Calculated properties

Task: estimate the r2SCAN result for La2Ir3Ge5 (#72).
Answer: EFG tensor eigenvalue Vzz for La -3.38 ×10²¹ V/m², lanthanum electric field gradient (EFG) asymmetry parameter 0.88, magnitude of CQ(La) 16.8 MHz and highest pure quadrupole resonance frequency of lanthanum 3.31 MHz